| Formula | Case | Theory | Remark | Initial-state energy relative to an isolated neutral dangling bond, gas-phase H<sub>2</sub> and a hole at the valence-band maximum of Si<sub>0.25</sub>Ge<sub>0.75</sub> [eV] | Energy of the transition structure minus the summed energies of a lone neutral dangling bond, a gas-phase H<sub>2</sub> molecule and a hole at the Si<sub>0.25</sub>Ge<sub>0.75</sub> VB maximum [eV] | Final-state energy minus the summed energies of the lone neutral dangling bond, gas-phase H<sub>2</sub> and a hole at the Si<sub>0.25</sub>Ge<sub>0.75</sub> valence band edge [eV] |
|---|---|---|---|---|---|---|
| Ge dangling bond with two Ge and one Si back-bond near the SiO<sub>2</sub>/Si<sub>0.25</sub>Ge<sub>0.75</sub>(001) interface, the Si<sub>0.25</sub>Ge<sub>0.75</sub> relaxed | 0.5 Å into the Si0.25Ge0.75 from interface 2, total charge +1, reaction: Ge-H + H on an anion → bare Ge + H2 | r2SCAN | one path at one site in one model; the same calculation in HSE06 missed its lab check | 0.54 | 1.05 | 0.72 |